Calculated properties

* tetragonal HZO (space group I-4m2), applied [110]–[001] shear of +1.5%: HSE06+D3(BJ)-ATM theoretical electronic band gap 5.72 eV